We ran HSE06 on polar orthorhombic Hf0.5Zr0.5O2 whose cation sites are 6.25% Gd and 6.25% Sc, with 3.12% of the O sites vacant to compensate (fully relaxed Hf14Zr14Gd2Sc2O62 supercell, one special quasi-random structure) (remark: not checked against measurements; the polar phase is strongly distorted; 4f levels left out) and found that its calculated band gap (counting any defect levels) is 5.47 eV.

When the gas-phase dissociative ionization e⁻ + GeH2(py) → GeH2⁺ (as loosely held pieces) + pyridine + 2 e⁻ (py: pyridine) is calculated with ωB97M-V//ωB97X-D3(BJ) (remark: not checked against measurements), the thermochemical threshold energy at 0 K is 9.75 eV.